Computed values

reaction CF* → C* + F* on Ru(0001) precovered with 3.9 CN per nm², 1.02 nm² cell | harmonic transition-state theory on optB88-vdW//rev-vdW-DF2 (remark: the same calculation in rev-vdW-DF2 missed its lab check on clean surfaces' barriers) | log10 of the rate constant of the forward reaction in s⁻¹ at 200 °C 0.9 | log10 of the rate constant of the forward reaction in s⁻¹ at 300 °C 3.0 | log10 of the rate constant of the forward reaction in s⁻¹ at 400 °C 4.5 | log10 kb (s⁻¹ per site, unit coverages) at 300 °C 3.3
surface reaction HCHO_ads → CH2_ads + O_ads on CoSi2(110), Co/Si termination | harmonic transition-state theory on r2SCAN+rVV10//rev-vdW-DF2 (remark: the same calculation in rev-vdW-DF2 missed its lab check on barriers) | log10 of the rate constant of the forward reaction in s⁻¹ at 200 °C 7.3 | log10 of the rate constant of the forward reaction in s⁻¹ at 300 °C 8.3 | log10 of the rate constant of the forward reaction in s⁻¹ at 400 °C 9.0 | log10 kb (s⁻¹ per site, unit coverages) at 300 °C -4.8 | log10 of the reactive sticking probability at 300 °C 0.0
N2O* → N2* + O* on Cp-precovered Ir(111) (1.9 Cp/nm²), 1.61 nm² cell | harmonic transition-state theory on optB88-vdW//rev-vdW-DF2 (remark: the same calculation in rev-vdW-DF2 missed its lab check on clean surfaces' barriers; the layer rearranges into a lower form than its reference; the layer has a lower arrangement that the search missed; counts from the reactant's rearranged layer; the top may be too high, as its layer is in a higher form than the reactant's) | log10 of the rate constant of the forward reaction in s⁻¹ at 200 °C 12.2 | log10 of the rate constant of the forward reaction in s⁻¹ at 300 °C 12.4 | log10 of the rate constant of the forward reaction in s⁻¹ at 400 °C 12.5
reaction Al(dmap)(CH3)2* → Al(dmap)(CH3)* + CH3* on Al-terminated NiAl(100), dmap: 1-dimethylamino-2-propoxide | harmonic transition-state theory on RPBE//rev-vdW-DF2 (remark: no saddle, as the path falls straight to the products) | log10 of the rate constant of the forward reaction in s⁻¹ at 200 °C 13.0 | log10 of the rate constant of the forward reaction in s⁻¹ at 300 °C 12.9 | log10 of the rate constant of the forward reaction in s⁻¹ at 400 °C 12.9 | log10 kb (s⁻¹ per site, unit coverages) at 300 °C 4.6 | log10 of the reactive sticking probability at 300 °C -2.1
the reaction Rh(MeCp)(chd)* + O* → Rh(cyclo[C(CH2)CHCHCHCH])(chd)* + OH* on Rh(111) precovered with 7.6 O per nm², 1.57 nm² cell, chd: 1,3-cyclohexadiene | harmonic transition-state theory on r2SCAN+rVV10//rev-vdW-DF2 (remark: the same calculation in rev-vdW-DF2 missed its lab check on clean surfaces' barriers; includes a transfer of charge that depends on the cell, and is probably overstated; the layer has a lower arrangement that the search missed; the layer rearranges into a higher form than its reference, and a lower one may exist; the search may have missed a lower arrangement of the layer; the slab's lower magnetic state isn't used; may be too fast, as any rise to the separated fragments isn't counted) | log₁₀(k1/s⁻¹), forward step, per site with θ = 1 for each adsorbed reactant, T = 200 °C 2.3 | log₁₀(k1/s⁻¹), forward step, per site with θ = 1 for each adsorbed reactant, T = 300 °C 4.0 | log₁₀(k1/s⁻¹), forward step, per site with θ = 1 for each adsorbed reactant, T = 400 °C 5.2
the reaction CH2CH* → CH2* + CH* on Mo/Si-terminated tetragonal MoSi2(110) | harmonic transition-state theory on rev-vdW-DF2 (remark: this method missed its lab check on barriers) | log10 of the rate constant of the forward reaction in s⁻¹ at 200 °C 4.1 | log10 of the rate constant of the forward reaction in s⁻¹ at 300 °C 5.7 | log10 of the rate constant of the forward reaction in s⁻¹ at 400 °C 6.7 | log10 kb (s⁻¹ per site, unit coverages) at 300 °C -1.0
AlBr2* → AlBr* + Br* step on Al-terminated D0₂₃-ZrAl3(110) | harmonic transition-state theory on optB88-vdW//rev-vdW-DF2 (remark: the same calculation in rev-vdW-DF2 missed its lab check on barriers) | log10 of the rate constant of the forward reaction in s⁻¹ at 200 °C 10.1 | log10 of the rate constant of the forward reaction in s⁻¹ at 300 °C 10.5 | log10 of the rate constant of the forward reaction in s⁻¹ at 400 °C 10.8 | log10 kb (s⁻¹ per site, unit coverages) at 300 °C 11.2
the reaction HCOOH* → CHOH* + O* on Mo(110) precovered with 1.7 C6H6 per nm², 1.75 nm² cell | harmonic transition-state theory on r2SCAN+rVV10//rev-vdW-DF2 (remark: the same calculation in rev-vdW-DF2 missed its lab check on clean surfaces' barriers; the barrier may be too high, as the path starts above the reactants' lowest state) | log10 of the rate constant of the forward reaction in s⁻¹ at 200 °C 9.0 | log10 of the rate constant of the forward reaction in s⁻¹ at 300 °C 9.8 | log10 of the rate constant of the forward reaction in s⁻¹ at 400 °C 10.4 | log10 kb (s⁻¹ per site, unit coverages) at 300 °C -1.4